Computed values

LDA (VWN) gives FeNbTe2Se2 (P-6m2) a mean density of states in a window of roughly ±0.2 eV centred on E_F of 0.936 states/eV per atom, a spin polarisation in the vicinity of the Fermi level of -12.99 % and a maximum spin magnetic moment on a single atom of 1.858 Bohr magnetons.
SevenNet-l3i5 (machine-learned potential) gives Hf4PtMg (C2/m) a lowest optical-branch frequency at the BZ center (negative for an imaginary mode) of 39.02 cm^-1.
r2SCAN+rVV10 gives Rb2BrCl (P4/mmm) (remark: doubtful: it includes the strain energy of another functional's geometry) an E_f of -2.2 eV atom⁻¹.
PBE gives a sheet of As2Te3 an E_vac − E_CBM of 4.2 eV.